When orthorhombic Ca3YLu2Ni6 intermetallic in Cmmm, no. 65 is calculated with BEEF-vdW, the electronic density of states near the Fermi level (within about 0.4 eV) is 0.590 states/eV per atom. When triclinic indium gold antimonide (InAu2Sb) in P1, no. 1 is calculated with optB88-vdW, the electronic density of states near the Fermi level (within about 0.4 eV) is 0.387 states/eV per atom.